| formula | system | functional | remark | core-level In 3d binding-energy shift (relative to its element's mean in the defect-free film) [eV] |
|---|---|---|---|---|
| low-density amorphous InGaZnO4 (4.75 g/cm³) | In atom (with a share of the trapped electrons; neighbours O at 2.12, 2.14, 2.16 and 2.33 Å; nearest metal In at 2.90 Å; 3.68 Å from the defect) at an O vacancy holding one H (charge -1; as H on metal; the missing O was bonded to 3 In; nearest metals In at 2.0 Å, In at 2.2 Å, In at 2.3 Å, Ga at 3.2 Å and Zn at 3.6 Å) | r2SCAN ΔSCF | not checked against measurements; a learned potential made the glass; it may ionize in a larger cell; metals trap two of the electrons, and in HSE06 such forms are almost never as stable as charge +1; without the cell's charged background, about 0.2 eV higher per unit of positive charge | -0.76 |